We ran PBEsol+SOC on Mn2CuSi in #123 and found that its D(E) averaged from about 0.2 eV below to about 0.2 eV above E_F is 0.548 states/eV per atom, its highest spin moment of any atom is 2.374 μ_B and its maximum absolute site-resolved orbital moment m_orb is 0.013 μ_B.